When HfPd4In3 [R-3m] is calculated with PET-OMAD-S (machine-learned potential) (remark: without LO-TO splitting), the ω_max(Γ) is 155 1/cm.
We ran r²SCAN+D3(BJ) on MgPtO3 [P6322] (remark: without LO-TO splitting) and found that its ω_max(Γ) is 625 1/cm.
When BaSrCo4C4 [I422] is calculated with DFT (PBEsol) (remark: without LO-TO splitting), the ω_max(Γ) is 921 1/cm.
When RhCa2 [Pnma] is calculated with HSE06 hybrid DFT (remark: without LO-TO splitting), the ω_max(Γ) is 225 1/cm.
When FeCs2Se2O6 [R-3m] is calculated with DFT (PBEsol) (remark: without LO-TO splitting), the ω_max(Γ) is 733 1/cm.
When ZnSc2GdN [P4/mmm] is calculated with DFT (PBEsol) (remark: without LO-TO splitting), the ω_max(Γ) is 451 1/cm.
When CuPdPtMo [F-43m] is calculated with DFT (PBEsol) (remark: without LO-TO splitting), the ω_max(Γ) is 181 1/cm.
When PtGe3S4 [Pmmm] is calculated with MACE-MPA-0 (machine-learned potential) (remark: without LO-TO splitting), the ω_max(Γ) is 254 1/cm.
When Ga4MgSr [P6/mmm] is calculated with PET-OMAD-S (machine-learned potential) (remark: without LO-TO splitting), the ω_max(Γ) is 203 1/cm.
We ran GAM on InPd2Zn [P4/mmm] (remark: without LO-TO splitting) and found that its ω_max(Γ) is 185 1/cm.
We ran PET-OMat-S (machine-learned potential) on Mg4Au3 [I4/mmm] (remark: without LO-TO splitting) and found that its ω_max(Γ) is 275 1/cm.
We ran PET-MAD-S 1.6 (machine-learned potential) on Mg5Ag6Al [Immm] (remark: without LO-TO splitting) and found that its ω_max(Γ) is 256 1/cm.
When In3Ga5P6As2 [R3m] is calculated with PET-OMAD-S (machine-learned potential) (remark: without LO-TO splitting), the ω_max(Γ) is 356 1/cm.
We ran MACE-MPA-0 (machine-learned potential) on Pd3FeB4 [Pmm2] (remark: without LO-TO splitting) and found that its ω_max(Γ) is 657 1/cm.
When C22H8NiO6S12 [P21/c] (at 1.5 GPa) is calculated with r²SCAN+D3(BJ) (remark: without LO-TO splitting), the ω_max(Γ) is 3248 1/cm.
When Pd4Ag2ZnCd [P4/mmm] is calculated with HSE06 hybrid DFT (remark: without LO-TO splitting), the ω_max(Γ) is 204 1/cm.